Calculated properties

| crystal | method | remark | valence band offset E_v(Si₃Ge) − E_v(CuBr) [eV] | conduction band offset E_c(Si₃Ge) − E_c(CuBr) [eV] |
|---|---|---|---|---|
| Si₃Ge(112) [diamond structure (110)] on CuBr(110) | r2SCAN+rVV10 | this method missed its lab check | -0.15 | -0.56 |